{"formula": "CdZnInAlAs2S2", "sg": "P2_1", "xc": "r²SCAN", "net magnetization [μ_B/atom]": 0.00}
{"formula": "Dy2O2(CN2)", "sg": "P-3m1", "xc": "r²SCAN", "remark": "4f moments left out", "net magnetization [μ_B/atom]": 0.00}
{"formula": "diyttrium triselenide", "sg": "P-3m1", "xc": "r2SCAN+rVV10", "net magnetization [μ_B/atom]": 0.00}
{"formula": "GaAl3N4", "sg": "Pmn21", "xc": "r2SCAN+rVV10", "net magnetization [μ_B/atom]": 0.00}
{"formula": "Ca3Mg21Ti4O32", "sg": "Cmmm", "xc": "HSE", "net magnetization [μ_B/atom]": 0.00}
{"formula": "Ni7AlP", "sg": "Pmmm", "xc": "r²SCAN", "remark": "the magnetic order is undecided", "net magnetization [μ_B/atom]": 0.00}
{"formula": "Sr4Ca2Pb2Mg3NiW4O24", "sg": "P-1", "xc": "r²SCAN", "remark": "the magnetic order is undecided", "net magnetization [μ_B/atom]": 0.05}
{"formula": "MgZn2As2", "sg": "P4_2/nmc", "xc": "r²SCAN", "net magnetization [μ_B/atom]": 0.00}
{"formula": "AgTe3", "sg": "Im-3m", "xc": "r2SCAN+rVV10", "net magnetization [μ_B/atom]": 0.00}
{"formula": "La15Cu16PdO48", "sg": "Cm", "xc": "r2SCAN+U", "remark": "the magnetic order is undecided", "net magnetization [μ_B/atom]": 0.01}
{"formula": "Ti5N6", "sg": "P3", "xc": "revTPSS", "net magnetization [μ_B/atom]": 0.00}
{"formula": "SbS2", "sg": "C2/m", "xc": "r2SCAN+D4", "net magnetization [μ_B/atom]": 0.00}